DFT results

According to CCSD(T)//ωB97X-D3(BJ), the gas-phase dissociative electron attachment e⁻ + P(NH2)3 → P(NH2)2⁻ + NH2 (remark: not checked against measurements) has a 0 K thermochemical limit for the reaction of 3.15 eV.
At the r2SCAN+rVV10 level, the etch step (*O)2SiF2 + HF(g) + HF(g) → (*O)SiF3 + *OH + HF(g) (HF breaking the Si-O back bond, with a second HF as the proton's relay) on amorphous SiO2 with a surface F coverage of 4.1 nm⁻² (reacting Si: initial d(Si-F) = 1.56, 1.58 Å, d(Si-O) = 1.60, 1.61 Å, 1.61 Å bond broken, 1.45 nm² supercell) (remark: one patch of a glass that a learned potential made; one site of one small amorphous model; the surface is metastable, as it has a lower form) shows a lower bound on the magnitude of the TS imaginary frequency of 678 1/cm.
At the ωB97M-V/SMD//B3LYP-D4 level, the second transition state in the aqueous oxidation of the Si-Si bond of SiH2(OH)-SiH2BH3⁻ (a cluster model of boron-doped silicon) by H2O2 (3 further explicit waters, etchant at 1 mol/L, multistep oxidation; at this point: Si-O forms, Si-Si breaks, O-O breaks and 3 H transfers) shows a Wiberg bond index of the Si–Si bond to the leaving group of 0.76, an IAO charge on the central Si atom of 0.95 e and a partial charge on the leaving silicon from intrinsic atomic orbital analysis of 0.33 e.
At the HSE06 on r2SCAN+rVV10 geometries level, an unsupported 6-cation-layer HfO2 (001) slab cleaved from the centrosymmetric orthorhombic Pbcn phase (4.9 x 5.7 x 5.2 Å reference cell for hkl, uncovered surfaces) (remark: not checked against measurements; the k-mesh can miss a band edge) shows an IP (average of both sides) of 7.57 eV, an electron affinity referenced to the mean vacuum level of the two surfaces of 2.44 eV and a calculated band gap (counting any surface states) of 5.1 eV.
According to DD-PBE0 on r2SCAN geometries, an extra In atom in fluorosilicate glass (SiOF) with 7% F (net charge +1, Fermi energy at midgap, cell average over ground-state sites) (remark: not checked against measurements; the glass is a bond-switching model) has an incorporation energy relative to an isolated In atom of -2.48 eV.
At the r2SCAN level, interstitial H in amorphous In-Ga-O with an In/Ga atomic ratio of 1/5 (charge state -1, H bonded to Ga (1.53 Å), closest O 2.43 Å away from H) (remark: a learned potential made the glass; this method's wavenumbers just missed their lab check) shows a maximum harmonic vibrational wavenumber of H of 2072 1/cm and a H Bader charge of -0.40 e.
At the r2SCAN+rVV10//rev-vdW-DF2 level, the reaction Mo(HN(CH3)2)(N(CH3)2)3(NH)* → Mo(N(CH3)2)3(NH)* + HN(CH3)2* on Mo/N-terminated β-Mo2N(001) (remark: this method puts whole depositions too far uphill) shows a reaction energy for separately adsorbed reactants and products of -0.95 eV.
According to r2SCAN+rVV10//rev-vdW-DF2, the reaction AlH3(N(CH3)3)(g) + 1/2 [RhCl(CO)2]2(g) → Rh(s) + AlCl(g) + N(CH3)3(g) + 2 CO(g) + 3/2 H2(g) (remark: this method missed its lab check, putting depositions too far uphill) has a ΔE_elec of reaction of 2.55 eV, a ΔG at 200 °C with each gas at 1 bar of -0.26 eV, a ΔG at 300 °C with each gas at 1 bar of -0.80 eV and a ΔG at 400 °C with each gas at 1 bar of -1.33 eV.